Calculations on an O vacancy with added 2 H near the interface of amorphous Al2O3 on bixbyite In2O3(001) (1.9 Å into the amorphous Al2O3 from interface 1) with HSE06 (remark: one site in one model; one charge is only metastable; the passivant doesn't stay bonded at the defect; includes a wider rearrangement of the stack; this method missed its lab check) yield an ε(+4/+2) above E_V of bixbyite In2O3 of 2.87 eV.